Q: What does r²SCAN give for Al28Si6P21 (P-4m2)?
A: The bulk modulus K is 89 GPa.

Q: What does r²SCAN give for Sn4RbCs7Br6Cl18 (Cmm2)?
A: The bulk modulus K is 12 GPa.

Task: estimate the Boltzmann equation in r²SCAN result for Mg2CdAs2 (I41/acd).
Answer: relative coherence contribution to the lattice thermal conductivity at 300 K (r2SCAN) 20 %, lattice thermal conductivity anisotropy ratio κ_max/κ_min at 300 K (BTE, r2SCAN) 1.03, r2SCAN BTE phonon thermal conductivity κ_ph in the direction of poorest heat conduction at 300 K 1.26 W m-1 K-1, r2SCAN average phonon linewidth-to-frequency ratio at 300 K 3.2 % and orientation-averaged phonon thermal conductivity at 300 K from r²SCAN Boltzmann transport calculations 1.28 W m-1 K-1

Q: What does G0W0 from r²SCAN give for Hf4CN3 (P-3m1) (start: r²SCAN)?
A: The excited-electron lifetime at 2 eV from one-shot GW is 11.2 fs, the G0W0 electron inelastic scattering length at 2 eV is 6.3 nm, the τ_h at 2 eV (G₀W₀) is 12.4 fs, the hole IMFP at 2 eV (G0W0) is 5.7 nm and the G0W0 electron inelastic scattering length at 5 eV is 1.1 nm.